| Formula | Symmetry | Functional | Color coordinate L* | Redness (a*) | b* coordinate in CIELAB colour space | C*ab |
|---|---|---|---|---|---|---|
| Li2Si | R-3m | r²SCAN | 71 | 5 | 34 | 34 |